First-principles data

compound	space group	system	theory	remark	result	measured
Mg2RhCuSb2	P-4m2	-	r²SCAN	-	incompressibility 88 GPa	-
Cs2GaAlTe4	C2	-	r²SCAN+rVV10	-	formation energy from the elements -0.93 eV atom⁻¹	-
AcInGe	Cmcm	(010) surface	r²SCAN	-	work function Φ 2.72 eV	-
CsIr₂B₂	Fddd	-	r²SCAN+rVV10	-	mass density 10.95 g/cm³; formation energy with respect to competing phases 274 meV atom⁻¹; crystal binding energy relative to isolated atoms 5.70 eV atom⁻¹; DOS at the Fermi level 0.27 per eV per atom	-
ordered HfGe₀.₄Si₀.₆O₄	I4₁/amd	-	HSE06	-	calculated lowest direct bandgap 7.00 eV; calculated band gap including spin-orbit coupling 7.00 eV	-
Ba4Zn2O	I4/mmm	-	r²SCAN	-	formation energy from the elements -0.84 eV atom⁻¹	-
RuOsSi₂	Fm3̄m	-	r²SCAN	-	mass density 11.53 g/cm³; formation energy with respect to competing phases 22 meV atom⁻¹; crystal binding energy relative to isolated atoms 6.44 eV atom⁻¹; DOS at the Fermi level 0.12 per eV per atom	-
Ti₂TaPbC₂	P6₃/mmc	-	r²SCAN	-	formation energy from the elements -0.74 eV atom⁻¹	-
Cu₂Ti₆O₁₃	C2/m	-	r²SCAN	-	formation energy from the elements -2.89 eV atom⁻¹	-
ordered In₀.₈Ga₀.₂As	I4̄m2	start: HSE06, carriers: electrons	G0W0@HSE06, with spin-orbit coupling where it matters, at 300 K	-	n-type DOS effective mass md* at the G₀W₀ level 0.03 m0	-
LiAlSi₂As₄	I4̄	-	HSE06	-	calculated band gap Eg 1.76 eV	-
Na₂MgAl₂SiO₄(PO₄)₂	I4₁/acd	Naᵢ	r²SCAN	-	Na binding energy (one added atom) -4.68 eV; insertion voltage for a single Na atom -4.68 V; ΔV_rel(Na_i) 18.9 Å3; net spin moment change of the simulation cell after inserting one sodium atom 0.00 μB; onset potential for sodium insertion -4.68 V	-
TlAg₁₅Mg₈Ge₈Se₃₂(110) surface	P4̄	-	r²SCAN	may be polar	γ_surf 0.41 J/m2	-
skutterudite Ge₃Ir₂S₃	-	-	a search for surface states (r²SCAN)	may differ on a face or cut of like energy	surface band gap (semilocal DFT) 0.56 eV	-
Y₂FeSbO₇	Imma	-	r²SCAN+U	-	mean atomic volume 12.2 A^3/atom	-
Na3VO4	P-1	(012) surface	r²SCAN	-	γ_surf 0.43 J/m2	-
Ta₃Be₂Si(112) surface	Cmcm	-	LDA	-	γ_surf 3.43 J/m2	-
TiNbAl2	I4/mmm	-	r²SCAN	-	spin polarization P of the electric current (P < 0 for minority spin) 0.00 %; minimum plasma frequency over all directions 4.67 eV; largest principal plasma frequency 4.98 eV; bulk resistivity times mean free path, ρ0λ 11.4 10⁻¹⁶ Ω m²; (ρλ)_min (best transport axis) 10.9 10⁻¹⁶ Ω m²; ρ0λ along the worst transport axis 11.7 10⁻¹⁶ Ω m²	-
Heusler Co₂TaAl(211) surface	-	-	r²SCAN	-	γ_surf 3.13 J/m2	-
TiNb₃WOsB₄	Pm	-	r²SCAN	-	incompressibility 284 GPa	-
Ge₉Se₂	P3̄m1	-	HSE06	-	calculated lowest direct bandgap 0.80 eV	-
Sc₇ThN₈	P4/mmm	-	r²SCAN	-	net spin moment 0.00 μB/atom	-
Mg₂Si	Pnma	-	r²SCAN	-	mass density 2.17 g/cm³; crystal binding energy relative to isolated atoms 2.81 eV atom⁻¹; DOS at the Fermi level 0.121 per eV per atom	Mg2Si (Fm-3m): density 1.98 g/cm³ (300 K)
Na₆WO₄(O₂)₂	P2₁/m	-	r²SCAN	-	rigidity modulus 15 GPa; Young's modulus E 40 GPa	-
CdIn₂Sn₂Se₂S₆	Imm2	-	r²SCAN+rVV10	-	incompressibility 57 GPa	-
Co₃Ni₂Te	P6₃/m	-	r²SCAN	-	rigidity modulus 59 GPa; Young's modulus E 152 GPa	-
CuS4O13	C2/c	-	r²SCAN+U+rVV10	the magnetic order is undecided	net spin moment 0.06 μB/atom	-
Nb₄O₅	Cmmm	-	r²SCAN	-	incompressibility 229 GPa	-
Ba6Ga10Al2O23(O2)	C2	-	r²SCAN	-	net spin moment 0.00 μB/atom	-
tau-MnAl	P4/mmm	(100) surface	r²SCAN	-	work function Φ 4.10 eV	-
Zn₂GaPN₄(010) surface	Pm	-	r²SCAN	-	γ_surf 2.23 J/m2	-
cubic antiperovskite Li₃OCl	-	-	r²SCAN	-	rigidity modulus 44 GPa; Young's modulus E 104 GPa	-